Simulation summary

[DFT (PBEsol)] ordered In0.75Al0.25P (Pm) (remark: without LO-TO splitting): maximum zone-center phonon frequency (no LO-TO splitting) = 411 cm-1
[DFT (PBEsol)] Sc2YAlN4 (P3m1) (remark: without LO-TO splitting): maximum zone-center phonon frequency (no LO-TO splitting) = 664 cm-1
[HSE06 hybrid DFT] SrLaAg2Ga2 (P-3m1), under uniaxial strain of +1.2% in the [11-20] direction (remark: without LO-TO splitting): maximum zone-center phonon frequency (no LO-TO splitting) = 154 cm-1
[HSE06 hybrid DFT] HfFeGa5 (P4/mmm) (remark: without LO-TO splitting): maximum zone-center phonon frequency (no LO-TO splitting) = 304 cm-1
[PET-OMat-S (machine-learned potential)] RuCo2Ga (Fm-3m) (remark: without LO-TO splitting): maximum zone-center phonon frequency (no LO-TO splitting) = 220 cm-1
[DFT (PBEsol)] CrSnO4 (P213), on the lattice of WSnO4 (remark: without LO-TO splitting): maximum zone-center phonon frequency (no LO-TO splitting) = 897 cm-1
[HSE06 hybrid DFT] BaCuAlSi2 (I-4m2), +1.6% [001] uniaxial strain, lateral dimensions fixed (remark: without LO-TO splitting): maximum zone-center phonon frequency (no LO-TO splitting) = 347 cm-1
[r2SCAN meta-GGA] Lu2OSeF2 (R-3m) (remark: without LO-TO splitting): maximum zone-center phonon frequency (no LO-TO splitting) = 544 cm-1
[r2SCAN meta-GGA] Zr2Nb2CN (P3m1) (remark: without LO-TO splitting): maximum zone-center phonon frequency (no LO-TO splitting) = 576 cm-1
[vdW-DF-C09] I2Br (C2), under uniaxial strain of +3% in the [010] direction (remark: without LO-TO splitting): maximum zone-center phonon frequency (no LO-TO splitting) = 171 cm-1
[DFT (PBEsol)] CoPtCu10 (C2/m), at 6 GPa (remark: without LO-TO splitting): maximum zone-center phonon frequency (no LO-TO splitting) = 287 cm-1
[SevenNet-l3i5 (machine-learned potential)] YCo2SiAs (I4mm) (remark: without LO-TO splitting): maximum zone-center phonon frequency (no LO-TO splitting) = 358 cm-1
[MACE-MPA-0 (machine-learned potential)] Cs2SrZnI2Br4 (I4/mmm) (remark: without LO-TO splitting): maximum zone-center phonon frequency (no LO-TO splitting) = 158 cm-1
[DFT (PBEsol)] Si11C (P3m1) (remark: without LO-TO splitting): maximum zone-center phonon frequency (no LO-TO splitting) = 708 cm-1
[r2SCAN+D3(BJ)] AlS (aluminium monosulfide) (P63/mmc), pressurized to 3 GPa (remark: without LO-TO splitting): maximum zone-center phonon frequency (no LO-TO splitting) = 523 cm-1
[r2SCAN meta-GGA] Ru2Ir2Co (Immm) (remark: without LO-TO splitting): maximum zone-center phonon frequency (no LO-TO splitting) = 234 cm-1
[DFT (PBEsol)] KBiSSe (R3m) (remark: without LO-TO splitting): maximum zone-center phonon frequency (no LO-TO splitting) = 224 cm-1
[r2SCAN meta-GGA] LiPtGa (P63/mmc), at the lattice parameters of ZrPtGa (remark: without LO-TO splitting): maximum zone-center phonon frequency (no LO-TO splitting) = 319 cm-1
[DFT-LDA] ordered Al0.5Ga0.5Sb0.25As0.75 (Pmm2), +1.5% biaxial strain parallel to (001) (remark: without LO-TO splitting): maximum zone-center phonon frequency (no LO-TO splitting) = 367 cm-1
[EAM (force field)] Zr8Co2NiPt (P422) (remark: without LO-TO splitting): maximum zone-center phonon frequency (no LO-TO splitting) = 253 cm-1
[HSE06 hybrid DFT] RhCuAl (P-3m1) (remark: without LO-TO splitting): maximum zone-center phonon frequency (no LO-TO splitting) = 304 cm-1
[DFT (PBEsol)] Mg2HgSTe2 (Imm2) (remark: without LO-TO splitting): maximum zone-center phonon frequency (no LO-TO splitting) = 322 cm-1
[rVV10] Ca2LaC2 (R-3m), at the lattice parameters of Ca2LaN2 (remark: without LO-TO splitting): maximum zone-center phonon frequency (no LO-TO splitting) = 407 cm-1
[DFT (PBEsol)] CuInGeS4 (I-4) (remark: without LO-TO splitting): maximum zone-center phonon frequency (no LO-TO splitting) = 375 cm-1
[PET-OMat-S (machine-learned potential)] ordered Hf1.5Ti0.5CSi (P3m1) (remark: without LO-TO splitting): maximum zone-center phonon frequency (no LO-TO splitting) = 589 cm-1
[r2SCAN meta-GGA] BeZn2S3 (Imm2), pressurized to 9 GPa (remark: without LO-TO splitting): maximum zone-center phonon frequency (no LO-TO splitting) = 609 cm-1
[r2SCAN meta-GGA] Sn6SiO8 (F-43m) (remark: without LO-TO splitting): maximum zone-center phonon frequency (no LO-TO splitting) = 832 cm-1
[DFT (PBEsol)] Li2NaInCl6 (R3), at the lattice parameters of Li2AgInCl6 (remark: without LO-TO splitting): maximum zone-center phonon frequency (no LO-TO splitting) = 297 cm-1
[DFT (PBEsol)] BiTe3 (P4/mmm) (remark: without LO-TO splitting): maximum zone-center phonon frequency (no LO-TO splitting) = 142 cm-1
[DFT (PBEsol)] Zr2AlSi2 (Immm) (remark: without LO-TO splitting): maximum zone-center phonon frequency (no LO-TO splitting) = 441 cm-1
[HSE06 hybrid DFT] ordered Mg0.2Hg0.4Zn0.4S (I-4m2) (remark: without LO-TO splitting): maximum zone-center phonon frequency (no LO-TO splitting) = 380 cm-1
[r2SCAN meta-GGA] rutile vanadium(IV) oxide (P42/mnm) (remark: without LO-TO splitting): maximum zone-center phonon frequency (no LO-TO splitting) = 645 cm-1; vs experiment: VO2 (low-temperature phase, P21/c): highest zone-centre phonon 710 cm⁻¹ (infrared-active, E perpendicular to a_m, infrared spectroscopy)